Simulation summary

[r2SCAN+U+rVV10] CrF5 (space group Pbcm, no. 57), neutral vacant Cr site (VCr), Cr-rich: defect formation energy = 13.8 eV
[DFT-r2SCAN] Au0.492Al0.508 (space group Fm-3m), random alloy (remark: The cell didn't keep the structure that is given, since its atoms moved up to 2.1 Å from their sites and it was strained by 7%, so its values are those of a distorted form): mean lengths of the given structures bonds (Au–Au) = 3.29 Å, mean lengths of the given structures bonds (Au–Al) = 2.91 Å, mean lengths of the given structures bonds (Al–Al) = 3.26 Å
[DFT-r2SCAN] Pr5GeSi2 (space group I4/mcm, no. 140), (101) surface plane, terminated by Pr over Si: work function = 2.7 eV
[r2SCAN with HSE06 band edges] Sc2Se2S (space group C2/m), F on Se's site: transition level above valence band (+1/0) = 1.52 eV, transition level below conduction band (+1/0) = 0.01 eV